HSEsol predicts that LiScSe2 (P3m1) has a calculated lowest direct band-gap energy E_dir of 3.069 eV and a direction-averaged hole mass m_h (harmonic mean) of 0.379 m_0.
SOGGA11 gives RuPt4Zn (P4/mmm) a near-Fermi-level density of states (DOS, window half-width ≈ 0.2 eV) of 0.859 states/eV per atom.
WC predicts that cubic SrMoS3 (Pm-3m, cubic) has a volume of 21.0 Å³ per atom.
PBEsol gives monoclinic LiSnH (P2_1/m, monoclinic) a density ρ of 4.337 g/cc, an average distance from each atom to its closest neighbor of 1.900 Å, a lattice parameter a of 4.535 Å, a cell parameter along the b axis of 4.360 Å, a c-axis length of 5.187 Å and an angle β between the conventional lattice vectors a and c of 109.0 degrees.